Simulation summary

* monoclinic HfO2 (P21/c), Si on Hf's site next to a vacancy of Hf, charge -4, C1 symmetry, local vibrational mode: the highest of 3: r²SCAN proportion of the vibrational mode's kinetic energy carried by an O neighbour 1.58 Å away from the Si of the defect (greater share of 2 such neighbours) 0.43, fraction of the mode's kinetic energy localized on the defect's Si atom 0.38, kinetic energy distribution (KED) fraction for the more weakly contributing of 2 O atoms located 1.58 Å from the defect Si 0.16
* MoO2N adsorbate on the mixed molybdenum/nitrogen termination of beta-Mo2N(001): rev-vdW-DF2 shortest Mo-Mo bond length at the adsorbate/surface interface 2.63 Å, minimum adsorbate–surface N–Mo distance 2.09 Å, minimum adsorbate–surface O–Mo distance 2.02 Å, molybdenum–nitrogen bond length in the adsorbate 1.83 Å, max. Mo-O bond length (adsorbate) 1.86 Å
* amorphous SiO2 with 4.1 OH/nm², trimethylindium adsorbed, A = 1.45 nm² per cell: HSE06-D3(BJ)//r²SCAN+rVV10 (remark: not checked against measurements; one patch of a glass that a learned potential made; the slab has a lower form) molecular ΔE_ads (negative for binding) -0.80 eV
* the Σ7 (321)[-111] symmetric tilt grain boundary in bcc Mo, pulled along its normal at 0 K with the lateral lattice held, 30-site bicrystal 2.7 Å across at its narrowest with boundaries 13 Å apart, 450 eV cutoff, strain counted from the clean bicrystal's length: r²SCAN (remark: not fully relaxed) largest void radius at 12% strain (measured to the nearest nucleus) 2.9 Å, largest lateral slip between neighbouring atoms (at 12% strain) 1.3 Å
* planar-constrained hexagonal h-GaN with 8.33% of the cations replaced by Mg and 8.33% by Si, zero external stress, random alloy modelled by one Ga40Mg4Si4N48 SQS: r²SCAN+rVV10 (remark: not checked against measurements) lattice parameter a 3.307 Å, cell parameter c 4.598 Å
* indium zinc oxide (amorphous, 1 In per 1 Zn), Zn atom (bonded to 4 O; 2.05 Å from the defect) at an O vacancy (charge +2; the missing O was bonded to 2 In and 2 Zn; nearest metals Zn at 2.1 Å, In at 2.3 Å, In at 2.5 Å, Zn at 3.0 Å and Zn at 3.1 Å): LAK on r²SCAN geometries (remark: such values missed their lab check; a learned potential made the glass) ⁶⁷Zn quadrupolar coupling constant C_Q -17.3 MHz
* CuAl intermetallic (No. 12), Al on Cu's site paired with one Cu vacancy, β = 125°: r²SCAN (remark: this method missed its lab check on diffusion in compounds; a lower path may exist; the path runs obliquely to this direction) migration energy along the c axis 1.55 eV, Q∥c (formation plus migration), stoichiometric crystal at 300 °C 2.33 eV, activation energy for c-axis migration, measured from the lowest-lying metastable configuration on the path 1.47 eV
* polar o-phase (Pca21) ZrO2 (010) film with 3 layers of metal ions and vacuum on both sides, polar along c, both faces bare: r²SCAN+rVV10 (remark: not checked against measurements; it may have no barrier to the lower form; only metastable) average metal–oxygen bond distance for O bonded to 2 cations on the side with the lower vacuum level 1.99 Å, mean Bader charge on O atoms coordinated by 2 cations on the lower-vacuum-level face -1.23 e, average metal–oxygen bond distance for O bonded to 4 cations on the side with the lower vacuum level 2.25 Å, mean Bader charge on O atoms coordinated by 4 cations on the lower-vacuum-level face -1.37 e
* Al2SiO5 in the amorphous state, reaction Al-O + H2O → Al-OH + H-O of one molecule with one Al-O bond, single reaction site picked for a low TS: breaking bond 1.92 Å, first shell of attacked Al 5 O, first shell of leaving O 3 Al, angles to the bond at leaving atom 124° and 127°: transition-state theory on r²SCAN+rVV10 (remark: not checked against measurements; a learned potential made the glass; the search is unsure in glasses with a metal; rough, as the saddle's unstable mode wasn't resolved; a higher saddle may lie on the way; no tunnelling or back reaction) log₁₀ of the elementary-step rate constant in s⁻¹ once the molecule has reached the bond, at 400 °C 9.2, log10 of the rate in s⁻¹, normalized per bond, at the equilibrium gas loading for 1 bar and 400 °C 9.2, log₁₀ of the elementary-step rate constant in s⁻¹ once the molecule has reached the bond, at 900 °C 10.7, log10 of the rate in s⁻¹, normalized per bond, at the equilibrium gas loading for 1 bar and 900 °C 9.7
* single Cu adatom on the W(110) surface alloy with 25 at.% Bi in the outermost layer: transition-state theory on RPBE with r²SCAN+rVV10's prefactor (remark: not checked against measurements; the adatom is metastable, as it's lower once it enters or rearranges the surface; probably depends on the cell's size; the added element's arrangement is assumed; the prefactor is assumed, and may be tenfold off) exchange rate per path with a surface atom at 25 °C 0.24 s⁻¹, exchange rate per path with a surface atom at 100 °C 120 s⁻¹, exchange rate per path with a surface atom at 250 °C 140000 s⁻¹, exchange rate per path with a surface atom at 400 °C 7.2e+06 s⁻¹
* H2* + O* → OH* + H* on Ru(10-11): harmonic transition-state theory on rev-vdW-DF2 (remark: this method missed its lab check on barriers) log₁₀(k1/s⁻¹), forward step, per site with θ = 1 for each adsorbed reactant, T = 200 °C 2.4, log₁₀(k1/s⁻¹), forward step, per site with θ = 1 for each adsorbed reactant, T = 300 °C 4.2, log₁₀(k1/s⁻¹), forward step, per site with θ = 1 for each adsorbed reactant, T = 400 °C 5.4, log10(k_rev/s⁻¹) at 300 °C, per site at unit coverages 3.5
* purple plague (gold dialuminide): GGA-PBEsol (remark: not checked against measurements) product of bulk resistivity and electron mean free path, ρ₀λ, for constant mean free path 10.1 ×10⁻¹⁶ Ω m²
* gaseous GaH2(NEt2), name: (diethylamido)dihydridogallium: ωB97M-V//ωB97X-D3(BJ) N 2p character of the orbital vacated on vertical ionization 69 %, C 2p character of the orbital vacated on vertical ionization 10 %, H 1s character of the orbital vacated on vertical ionization 9 %, Ga 4p character of the orbital vacated on vertical ionization 8 %, root-mean-square (RMS) radius of the orbital from which the electron is removed in vertical ionization 1.6 Å
* gas-phase reaction GaEt3 → GaHEt2 + C2H4: transition-state theory on CCSD(T)//PBE0-D3(BJ) (remark: not checked against measurements) log10 of the HPL rate constant k∞ in s⁻¹ at 200 °C -3.3, log10 of the HPL rate constant k∞ in s⁻¹ at 300 °C -0.4, log10 of the HPL rate constant k∞ in s⁻¹ at 400 °C 1.6
* a shorted capacitor of polar (Pca21) Hf0.5Zr0.5O2 (001) between Ti-ended TiN(111) electrodes, 8 cation planes thick, ordered alloy, rock-salt TiN strained to fit the film, abrupt single-domain model, polarization counted from cubic fluorite, with Ti in place of all the outermost cations at its top interface, polarized away from the top interface: LDA on r²SCAN+rVV10 geometries (remark: not checked against measurements; the film became distorted at an interface; the reference film became distorted at an interface) top-contact Schottky barrier for electrons minus that of the stoichiometric contact 0.43 eV
* an N vacancy near the interface of pseudomorphic Al0.25Ga0.75N on GaN(0001), 1.0 Å into the Al0.25Ga0.75N from interface 1, the Ga face, (0001), of GaN against Al0.25Ga0.75N, at a site bonded to 4 Ga: TASK (remark: one site in one model; the same calculation in HSE06 missed its lab check) disproportionation energy U_eff for 2 D^q → D^(q+1) + D^(q−1), q = +2 -0.17 eV, disproportionation energy U_eff for 2 D^q → D^(q+1) + D^(q−1), q = +1 2.82 eV, disproportionation energy U_eff for 2 D^q → D^(q+1) + D^(q−1), q = 0 0.04 eV
* reaction AlH3(NH3)(g) + e⁻ → AlH2(NH3)⁺(g) + H⁻(g) + e⁻: ωB97M-V//ωB97X-D3(BJ) (remark: not checked against measurements) thermochemical reaction threshold ΔE(0 K) 8.44 eV
* amorphous In-Ga-Zn oxide (In:Ga:Zn = 2:1:3), O atom (bonded to 1 In and 3 Zn; 3.35 Å from the defect) at interstitial H (charge +1; as a hydroxyl; nearest metals Zn at 2.3 Å, Zn at 2.3 Å, Zn at 2.7 Å, Zn at 2.7 Å and Ga at 2.8 Å): LAK on r²SCAN geometries (remark: such values missed their lab check; a learned potential made the glass) ¹⁷O QCC (C_Q) -2.76 MHz
* underdense amorphous InGaZnO4 of density 5.53 g/cm³, O atom (bonded to 2 Ga and 1 Zn; 3.13 Å from the defect) at interstitial H (charge +1; as a hydroxyl; nearest metals Zn at 2.3 Å, Zn at 2.4 Å, In at 2.5 Å, Ga at 2.7 Å and Ga at 3.4 Å): r²SCAN (remark: not checked against measurements; a learned potential made the glass; without the cell's charged background, about 0.2 eV higher per unit of positive charge; with the core hole its sign may differ) initial-state contribution to the O 1s binding energy shift from the average over O atoms in the defect-free film 0.41 eV, initial-state ΔBE(O 1s) vs. the same atom without the defect -0.06 eV
* beta-trisilicon tetranitride, Zn on the Si site (Zn_{Si}), M_tot = 1 μ_B at q = +1, M_tot = 2 μ_B at q = 0: HISS (remark: the spin is unsure; this method missed its lab check) (0/+) charge transition level above the VBM 0.32 eV, donor ionization energy (0/+) 6.30 eV
* CuAl2 (copper dialuminide) (No. 140), P trapped at a vacancy of Al, P coordination: 2 Cu + 4 Al: RPBE on rescaled r²SCAN geometries (remark: not checked against measurements) interstitial P–vacancy binding energy without zero-point correction (positive = attractive) 1.66 eV, zero-point-corrected vacancy binding energy E_bind of interstitial P (ZPE from r2SCAN, positive when binding is favorable) 1.67 eV
* O adatom on the Rh(111) surface with an initial O areal density of 7.6 nm⁻², in-plane cell area 1.57 nm²: optB88-vdW//rev-vdW-DF2 (remark: the same calculation in rev-vdW-DF2 missed its lab check on clean surfaces; the search may have missed a lower arrangement of the layer) formation energy ΔEf with respect to gaseous H2O and H2 1.02 eV
* HfO2 (monoclinic, (001) orientation) on SiO2 (amorphous), Hf atom (bonded to 7 O at 2.04 to 2.48 Å; 2.5 Å from the defect's centre; 1.5 Å into the monoclinic HfO2 from the interface) at an O vacancy (charge +2; 0.2 Å into the monoclinic HfO2 from the interface) in a stack: PBEsol ΔSCF on HSE06 geometries (remark: atoms' shifts narrowly missed their lab check; one small model of the interface; includes a wider rearrangement of the stack; atoms move off their sites; the defect has rebonded away from its first site; not converged with the cell's size; the frozen core made Hf's shifts 21% too large in test molecules) Hf 4f BE shift vs. the mean BE inside defect-free m-HfO2 0.92 eV, Hf 4f initial-state BE shift relative to the average for atoms inside pristine monoclinic HfO2 0.87 eV, core-hole screening contribution to the Hf 4f binding energy shift, referenced to the average over interior sites of defect-free m-HfO2 0.05 eV
* amorphous phase of In-Ga-Zn-O with 1:3:2 cation stoichiometry, Ga atom (bonded to 4 O; 3.62 Å from the defect) at interstitial H (charge -1; as a hydroxyl; nearest metals Zn at 2.4 Å, In at 2.7 Å, Ga at 2.7 Å, Zn at 2.7 Å and In at 2.8 Å): LAK on r²SCAN geometries (remark: such values missed their lab check; a learned potential made the glass; metals trap two of the electrons, and in HSE06 such forms are almost never as stable as charge +1; includes a lasting rearrangement of the glass) ⁷¹Ga NMR quadrupolar coupling parameter C_Q 10.2 MHz